{"compound": "Mg2Sc3AlO8", "space_group": "#166", "method": "OFR2", "energy of mixing from MgAl2O4 and MgSc2O4 in the Fd-3m structure [meV/atom]": 37.78}
{"compound": "Mg2ScAl3O8", "space_group": "#166", "method": "LAK", "remark": "doubtful: it includes the strain energy of another functional's geometry", "energy of mixing from MgAl2O4 and MgSc2O4 in the Fd-3m structure [meV/atom]": 44.71}